Calculated properties

## PdPt2Sb2 [R-3m, No. 166], gallium at the antimony position (GaSb), 1 in 14
GGA-PBEsol results
density of states within about 0.4 eV of the Fermi level: 0.396 states/eV per atom

## Sc4ZrNi5 [P4/mmm], (101) surface, 9.2 Å film
HSE results
density of states within about 0.2 eV of the Fermi level: 0.508 states/eV per atom

## IrS4Sn [P2/m, No. 10]
LDA results
remark: doubtful: it includes the strain energy of another functional's geometry
energy of formation: -0.53 eV/atom

## Sc4Au2AgGa [R-3m], (11-20) surface, 9.5 Å film
HSE results
work function: 3.79 eV

## Co2CuPt2(010) surface [Imm2, No. 44], 7.2 Å film
GGA-PBEsol results
surface energy: 2.23 J/m2

## Cl6GeRbV [P312, No. 149], neutral helium interstitial (He_i), 27-atom cell
GGA-PBEsol results
net spin moment of the cell: 6 μB
largest spin moment on one atom: 1.862 μB

## Pt2Al3 [P-3m1], In substituting for Pt, 3.57% In
r2SCAN+SOC results
density of states within about 0.4 eV of the Fermi level: 0.158 states/eV per atom

## TiWRu6Al4 [Pmmm]
GGA-PBEsol results
energy of formation: -0.60 eV/atom

## AsTeV [Immm, No. 71]
r²SCAN results
density: 7.041 g/cm³
mean distance to the nearest neighbour: 2.622 Å
mean distance from V to its 9 nearest neighbours: 2.777 Å

## Al2Ga2SSe4Te [P1, No. 1]
GGA-PBEsol results
energy of formation: -0.64 eV/atom

## zeta′-Au5Sn, nickel at the tin position (NiSn), 1 in 4
GGA-PBEsol results
density of states within about 0.4 eV of the Fermi level: 0.416 states/eV per atom

## Ca2NiSn2 [C2/m], neutral Ni-on-Sn antisite (9-fold site), 30-atom cell
BLYP results
density of states within about 0.4 eV of the Fermi level: 0.587 states/eV per atom